{"formula": "ordered K0.6Na0.4I", "sg": "Immm", "xc": "HSE12s", "me* [mₑ]": 0.32}
{"formula": "ordered ReS0.5Se0.5Te", "sg": "P-1", "xc": "r2SCAN", "me* [mₑ]": 1.36}
{"formula": "Sc5CuSe8", "sg": "F-43m", "xc": "r2SCAN", "me* [mₑ]": 0.62}
{"formula": "Hf2PdNiSi2", "sg": "R3m", "xc": "LDA", "remark": "doubtful", "me* [mₑ]": 0.68}
{"formula": "AuTlS2", "sg": "P4/mbm", "xc": "HISS+SOC", "me* [mₑ]": 0.33}
{"formula": "CaPb2O2Cl2", "sg": "C2/m", "case": "sheet, 2-layer", "xc": "vdW-DF2", "me* [mₑ]": 0.46}
{"formula": "Mg4SnSeS2Te2", "sg": "Pm", "xc": "r2SCAN", "remark": "doubtful", "me* [mₑ]": 0.32}
{"formula": "Cu2HfSe2S", "sg": "P21/m", "xc": "PBEsol", "remark": "doubtful: the gap is so narrow that the bands may be inverted", "me* [mₑ]": 0.87}
{"formula": "NaSr2Pb2B3N6", "sg": "Fmmm", "xc": "mTASK", "me* [mₑ]": 0.44}
{"formula": "ordered AlP0.2As0.8", "sg": "Imm2", "xc": "SCAN", "remark": "doubtful", "me* [mₑ]": 0.32}
{"formula": "Tl2ZnSnSe4", "sg": "I-42m", "xc": "PBEsol", "remark": "doubtful: the gap is so narrow that the bands may be inverted", "me* [mₑ]": 0.37}
{"formula": "Ba2SnPb3Te6", "sg": "Cm", "xc": "BLYP", "me* [mₑ]": 0.19}
{"formula": "Cs6K4CuAgSb4", "sg": "P2/m", "xc": "PBEsol", "me* [mₑ]": 0.19}
{"formula": "Al7P4SbAs2", "sg": "P1", "xc": "PBEsol", "remark": "doubtful", "me* [mₑ]": 0.31}
{"formula": "Pb6S2Te3Se", "sg": "Cm", "xc": "r2SCAN", "remark": "doubtful", "me* [mₑ]": 0.18}
{"formula": "BaCdOS", "sg": "P63mc", "xc": "r2SCAN", "me* [mₑ]": 0.27}
{"formula": "BiSbSSeTe", "sg": "Pm", "xc": "r2SCAN+D3(BJ)", "me* [mₑ]": 0.17}
{"formula": "AlGeO3", "sg": "P-31m", "xc": "LAK", "me* [mₑ]": 0.44}
{"formula": "NaMg2AlS4", "sg": "I-42m", "xc": "HSE06", "me* [mₑ]": 0.28}
{"formula": "YSiTe3", "sg": "P-31m", "xc": "r2SCAN+rVV10", "me* [mₑ]": 0.44}
{"formula": "ordered SrTe0.5Se2.5", "sg": "Cmm2", "xc": "r2SCAN+rVV10", "me* [mₑ]": 0.65}
{"formula": "CuHg2AlS4", "sg": "I-4", "xc": "r2SCAN", "me* [mₑ]": 0.11}
{"formula": "Ca2PdH4", "sg": "I4/mmm", "xc": "rev-vdW-DF2", "me* [mₑ]": 0.23}
{"formula": "PbCrO4", "sg": "I41/a", "xc": "PBEsol", "me* [mₑ]": 1.02}
{"formula": "ZrSe2", "sg": "P63mc", "case": "sheet, 2 layers", "xc": "r2SCAN+rVV10", "me* [mₑ]": 0.40}
{"formula": "CdGa4P4S", "sg": "Cm", "xc": "r2SCAN", "me* [mₑ]": 0.16}
{"formula": "Ba3RaTe4", "sg": "Pm-3m", "xc": "PBEsol", "me* [mₑ]": 0.36}
{"formula": "Rb2InBiBr4Cl2", "sg": "P1", "xc": "r2SCAN", "me* [mₑ]": 0.35}
{"formula": "ordered Ba1.5Sr0.5CuSi2O7", "sg": "Cm", "xc": "r2SCAN", "remark": "doubtful", "me* [mₑ]": 2.06}
{"formula": "Ag2SiSTe2", "sg": "Cmc21", "xc": "mBEEF", "me* [mₑ]": 0.18}
{"formula": "Cs2K2CdP2", "sg": "R-3m", "xc": "SOGGA", "me* [mₑ]": 0.29}
{"formula": "ordered NaLuSe1.25S0.75", "sg": "Cm", "xc": "N12", "me* [mₑ]": 0.50}